Simulation summary

Within r2SCAN meta-GGA, trigonal Mg3Cd2HgSe6 (space group P3m1) (in the Mg3Cd2HgS6 lattice) is found to have a mean distance to the nearest neighbour of 2.489 Å and a mean distance from the Se site to its 4 nearest neighbours of 2.505 Å.